optB88-vdW//rev-vdW-DF2 predicts that the reaction MoH2(Cp)* → MoH2* + (Cp)* on Mo(321) (remark: the same calculation in rev-vdW-DF2 missed its lab check; the barrier may be far too high, as the path may not begin at the reactant's lowest pose; DFT didn't follow the whole path) has an activation barrier relative to the adsorbed reactant of 1.17 eV.

r²SCAN+rVV10//rev-vdW-DF2 predicts that CC(O)O* dissociation into CO₂* and C* on Ru(0001) (remark: the same calculation in rev-vdW-DF2 missed its lab check) has an activation barrier relative to the adsorbed reactant of 0.46 eV.